First-principles data

## ZrCl4 adsorbed on bare zinc-blende ZnS(110), coverage 0.82 per nm², intact
r²SCAN+rVV10 results
min. d(Zr–Zn), adsorbate Zr to surface Zn: 3.08 Å
min. d(Zr–S), adsorbate Zr to surface S: 2.85 Å
min. d(Cl–Zn), adsorbate Cl to surface Zn: 2.38 Å
largest Δd(Zr-Cl) on adsorption: 0.194 Å